CaPt7Bi2P2 in I4/mmm, no. 139 / DFT-r2SCAN / ratio of absorption cross-section to particle volume for a small sphere suspended in water at wavelengths of 400 to 700 nm: 14 μm²/μm³ / ratio of absorption cross-section to particle volume for a small sphere suspended in water at wavelengths of 700 to 1350 nm: 4.0 μm²/μm³